Simulation summary

compound; space group; case; functional; result
CdZn3SO3; Pm; +1.5% biaxial strain in the (001) plane, other dimensions held; PBEsol; "strain energy Es 4.005 meV atom⁻¹; mean biaxial stress (tension positive) 2.802 GPa"
PbTiO3; R3m; +2% uniaxial strain along [0001]; PBEsol; "strain energy Es 2.384 meV atom⁻¹; tension-positive uniaxial stress 3.386 GPa"
SnSiO4; Cmmm; +0.8% biaxial strain in the (100) plane; PBE; "strain energy Es 1.874 meV atom⁻¹; mean biaxial stress (tension positive) 3.894 GPa"
Zn₅S₂Se₃; I4̄m2; +1.5% (100) biaxial strain; Stillinger-Weber (force field); "strain energy Es 3.737 meV atom⁻¹; mean biaxial stress (tension positive) 1.825 GPa"
TiGeSi; Fdd2; +1.6% biaxial strain in the (001) plane, other dimensions held; PET-OMat-S (machine-learned potential); "strain energy Es 8.328 meV atom⁻¹; mean biaxial stress (tension positive) 5.264 GPa"
W2Rh2C; R-3m; -1.5% biaxial strain in the (0001) plane; PET-OMAD-S (machine-learned potential); "strain energy Es 10.07 meV atom⁻¹; mean biaxial stress (tension positive) -8.618 GPa"
c-boron nitride; -; ε_biax = +3% in the (111) plane, all other strains zero; CHGNet 0.3.0 (machine-learned potential); "strain energy Es 27.61 meV atom⁻¹; mean biaxial stress (tension positive) 23.74 GPa"
NaLiSiH6; F-43m; +0.5% uniaxial strain along [111]; PBE; "strain energy Es 0.009 meV atom⁻¹; tension-positive uniaxial stress 0.262 GPa"
strontium calcium vanadium oxide SrCaVO₄; I4mm; +4.5% shear, axes [001] and [110]; MACE-MPA-0 (machine-learned potential); "strain energy Es 5.048 meV atom⁻¹; shearing stress 2.774 GPa"
TiSiO4; P-6m2; +1% uniaxial strain along [11-20], other dimensions held; PBE; "strain energy Es 0.804 meV atom⁻¹; tension-positive uniaxial stress 1.492 GPa"
GaAlAsSb; R3m; +1.6% (0001) biaxial strain; PET-OMat-S (machine-learned potential); "strain energy Es 4.560 meV atom⁻¹; mean biaxial stress (tension positive) 1.673 GPa"
GeSi₂; C2/m; under uniaxial strain of +3.6% in the [100] direction; optB86b-vdW; "strain energy Es 12.94 meV atom⁻¹; tension-positive uniaxial stress 5.365 GPa"